Calculations on InAlO3 (100) (Pnma) (d_slab = 7.9 Å) with DFT (r2SCAN) yield a computed energy gap of 2.21 eV. With hybrid DFT (HSE06), we obtain for ordered Si0.5Ge0.25Sn0.25 (010) (Fmm2) (14.5 Å layer with hydrogen surface passivation) a computed Eg^dir of 1.172 eV. Calculations on a neutral tellurium antisite on the aluminum site (Te_Al) in CsAlTe3 (P2_1/c) (relative to the pure elements, supercell of 40 atoms) with DFT (PBEsol) yield a ΔEf of 2.36 eV. Calculations on a neutral silicon vacancy (V_Si) (site 5 of 5) in Si4C (Imm2) (C-rich limit, 30-atom supercell) with DFT (r2SCAN) yield a ΔEf of 2.79 eV. Calculations on WCoPt2 (I4/mmm) with DFT (PBEsol) yield a cell volume per atom of 13.8 Å³/atom. With BLYP, we obtain for gold incorporated on the zinc sublattice (Au_Zn) (5-fold site) in CaPdZn2Ge (C2) (1/10 substitution) (remark: doubtful: the cells may differ in a second way, such as a distortion that only some of them made, so their differences needn't come from the stated change) an average DOS within approximately ±0.4 eV of the Fermi level of 0.418 states/eV per atom. Calculations on Mg4ScTi3Rh4Pt4 (P-42m) with hybrid DFT (HSE06) yield a ΔHf of -0.99 eV/atom. With HSE12, we obtain for Mg3Al13 (Amm2) an average DOS within approximately ±0.4 eV of the Fermi level of 0.295 states/eV per atom. With DFT (r2SCAN), we obtain for ordered Sn0.5Ge0.25Si0.25 (I-42d) a cell volume per atom of 28.0 Å³/atom. With DFT (PBEsol), we obtain for a (010) slab of Ru3Ga2Al (approx. thickness: 13 Å, orientation: {110} (parent cubic basis), substitution: Si for outermost Ga) an average DOS within approximately ±0.2 eV of the Fermi level of 0.778 states/eV per atom. With DFT (r2SCAN), we obtain for a neutral fluorine vacancy (V_F) in Cs2HfF4Cl2 (C2/m) (calculated in a cell of 36 atoms) (remark: doubtful: differences from other cells or methods may come from unequal k-meshes, smearings or other settings) a maximum local spin moment of 0.209 Bohr magnetons. With hybrid DFT (HSE06), we obtain for V5Se4 (I4/m) (remark: doubtful: it includes the strain energy of another functional's geometry) a ΔHf of -0.77 eV/atom. Calculations on ScTeSe (Cmcm) with hybrid DFT (HSE06) yield an average DOS within approximately ±0.2 eV of the Fermi level of 0.149 states/eV per atom. Calculations on bromine incorporated on the tellurium sublattice (Br_Te) in Zr6AlTe2 (P31m) (1/6 substitution) with MACE-MPA-0 (machine-learned potential) yield a substitutional energy of 1.56 eV. With HSEsol, we obtain for a (110) film of Bi3SbS6 (about 8 Å thick (on the ordered crystal's own axes)) a computed energy gap of 1.23 eV. With HSE06+D3(BJ), we obtain for bismuth incorporated on the tantalum sublattice (Bi_Ta) (site 3 of 4) in Ta4MoSe10 (Cm) (1/12 substitution) a substitutional energy of 4.36 eV.